Simulation summary

When monoclinic PbYTaO6 (P2/c) is calculated with r²SCAN, the calculated electronic band gap is 1.32 eV. When AlV on an amorphous ZrO2 substrate is calculated with r2SCAN with HSE06 band edges (remark: a learned potential made the glass; doubtful), the Schottky barrier height for holes is 4.08 eV. When TiGe2 on top of In2AsP(110) is calculated with r²SCAN, the interface energy is 0.977 J/m². We ran HSE on monoclinic Ge2Si2O7 (P21) and found that its calculated electronic band gap is 5.49 eV.